| Crystal | System | Functional | Remark | Infrared intensity I$_⊥$ (per cell, field perpendicular to the surface plane) [km/mol] |
|---|---|---|---|---|
| Si(110) with adsorbed H covering the rest of the surface | band of the Si-H stretch of SiH bonded to three Si (3 modes per cell) at the reacting site after the step AsH3(g) → AsH2* + H* (at two bonded surface atoms (bare Si and bare Si)), 1.3 nm² cell | rev-vdW-DF2 | not checked against measurements; the product may have lower forms | 21 |